DFT results

When the (010) surface plane of monoclinic InGaAlP3 (indium gallium aluminum phosphide) [Cm] (7.9 Å slab) is calculated with SevenNet-0+D3(BJ) (machine-learned potential), the surface energy is 0.93 J/m².
When the (010) surface plane of orthorhombic Pb3SSe2 [Immm] (12.1 Å slab) is calculated with r2SCAN+rVV10 (remark: doubtful: it includes the strain energy of another functional's geometry), the surface energy is 0.32 J/m².
We ran r2SCAN on the (10-10) surface plane of trigonal intermetallic PdNi2 [P-3m1] (4.6 Å slab) (remark: doubtful: it includes the strain energy of another functional's geometry) and found that its surface energy is 1.96 J/m².
When the (110) surface plane of chalcopyrite copper indium selenide [I-42d] (6.1 Å slab) is calculated with MS2 (remark: doubtful: it includes the strain energy of another functional's geometry), the surface energy is 0.33 J/m².
We ran PBEsol on the (11-20) surface plane of hexagonal TiMoN2 (titanium molybdenum nitride) [P-6m2] (8.6 Å slab) and found that its surface energy is 2.37 J/m².
We ran MACE-MPA-0 (machine-learned potential) on the (010) surface of PbSO3 [P21/m] (5.3 Å film) and found that its surface energy is 0.23 J/m².
When the (110) surface of W2Ni [I4/mmm] (9.0 Å film) is calculated with PBEsol, the surface energy is 3.04 J/m².
We ran RPBE on the (100) surface plane of tetragonal germanium oxide (11.0 Å slab) (remark: doubtful: it includes the strain energy of another functional's geometry) and found that its surface energy is 0.43 J/m².
When Pt (Fm-3m) is measured, the mean surface energy is 2.28 J/m² (at the melting point). We ran PBEsol on the (10-10) surface plane of hcp platinum [P63/mmc] (12.0 Å slab) (remark: doubtful: it includes the strain energy of another functional's geometry) and found that its surface energy is 1.41 J/m².
When the (100) surface of HfTiO4 [C2/m] (15.0 Å film) is calculated with PET-OMAD-S (machine-learned potential), the surface energy is 1.25 J/m².
We ran MACE-MPA-0 (machine-learned potential) on the (001) surface plane of orthorhombic manganese monoarsenide [Pnma] (8.9 Å slab) and found that its surface energy is 0.98 J/m².
Experimentally, TiO2 (rutile, P42/mnm) has a mean surface energy of 2.2 J/m² (anhydrous surface). When the (010) surface plane of orthorhombic titanium(IV) oxide [Pnma] (5.7 Å slab) is calculated with LDA (remark: doubtful: it includes the strain energy of another functional's geometry), the surface energy is 0.41 J/m².
We ran PBEsol on the (110) surface plane of orthorhombic intermetallic RuCo3Ni2 [Pmmm] (4.1 Å slab) and found that its surface energy is 2.38 J/m².
When the (11-20) surface plane of hexagonal Ti4HgPbC2 (titanium mercury lead carbide) [P-6m2] (6.3 Å slab) is calculated with r2SCAN (remark: doubtful: it includes the strain energy of another functional's geometry), the surface energy is 2.06 J/m².
When the (010) surface plane of orthorhombic intermetallic TaWMo [Fmm2] (11.3 Å slab) is calculated with PBEsol, the surface energy is 3.14 J/m².
We ran PBEsol on the (11-20) surface plane of rhombohedral SnGeTe2 [R3m] (8.6 Å slab) and found that its surface energy is 0.31 J/m².